PBE0-D3(BJ)/SMD//B3LYP-D4 with no outer waters run on aqueous conversion of [In(C4H5NO4)(H2O)4]⁺ (capped trigonal prismatic, singlet, ligand bound by 1 amine N and 2 carboxyl O) to [In(C4H5NO4)(H2O)3]⁺ (octahedral, singlet, ligand bound by 1 amine N and 2 carboxyl O), balanced by liquid water; ligand, in any protonation state: iminodiacetate (remark: not checked against measurements) finished: ΔG°(25 °C) = -9.5 kJ/mol
r²SCAN on r²SCAN+rVV10 geometries run on non-crystalline InGaZnO4 carrying 6.9 OH per nm² of surface, surface In atom (bonded to 4 O, and to 2 F of the adsorbate; 1.3 Å below the adsorbate-free surface's top heavy atom) beside intact adsorbed WF6, θ = 0.86 nm⁻² (remark: one small patch, and a learned potential made the glass; the surface is metastable, as it has a lower form; a bond of the surface opens) finished: In Bader charge (ground state) = 2.02 e, Bader charge on core-ionised In, counting the hole's positive charge = 2.47 e
PBEsol run on NaS2Sn [R-3m], r2SCAN lattice parameters and atomic positions (remark: the lattice has imaginary phonons at 295 K in one or more functionals) finished: average Fermi velocity = 4.06 ×10⁵ m/s
r²SCAN+rVV10 run on (2×2)-O/Ru(0001) (0.25 ML, hcp hollow), surface Ru atom (bonded to O and 9 Ru, and to Cl of the adsorbate; 1.1 Å below the adsorbate-free surface's top heavy atom; one of 5 alike) beside reacted Cl2 (split into 2 × Cl (on Ru)), θ = 0.99 nm⁻² (remark: other products may be lower) finished: Ru-O bond distance = 2.02 Å, shortest Ru–Ru bond = 2.59 Å, d_max(Ru–Ru) = 2.83 Å, length of the Ru-Cl bond to the adsorbed species = 2.47 Å
HSE06-D3(BJ) on r²SCAN+rVV10 geometries run on one P atom on free-standing pristine monolayer h-BN (remark: r2SCAN+rVV10 missed the one such barrier measured; bonds of the sheet break open; the guest pulls one of the sheet's atoms from its place; partly strain, at r2SCAN+rVV10's lattice constant) finished: transition-state energy for permeation relative to the free atom = 5.79 eV
HSE06 (relaxed in HSE06) run on oxygen interstitial (O_i) in a-In-Ga-Zn-O with In:Ga:Zn = 3:1:2, site with a peroxide configuration at q = 0, O–Ga = 1.89 Å and O–In = 2.25 Å on one O, O–In = 2.29 and 2.31 Å on the other (remark: a learned potential made the glass; not checked against measurements, and a related check on crystals missed; one site in one model; a lower form of another sort isn't counted) finished: effective electron correlation energy (U) = -1.87 eV
HISS run on ordinary bond between two Si atoms with extra O close to where SiO2 meets the (001) face of silicon (interface model 3), depth in Si = 1.6 Å, relative to interface 1 (remark: one site in one model; shallow levels aren't counted) finished: stable defect charge state q from VBM to CBM of Si = 0.00 e
ωB97X-D3(BJ) run on gaseous SiFBrI⁻, singlet, anion of: bromofluoroiodosilyl radical finished: Si Hirshfeld charge = -0.01 e, F Hirshfeld charge = -0.27 e, Br Hirshfeld charge = -0.34 e, I Hirshfeld charge = -0.39 e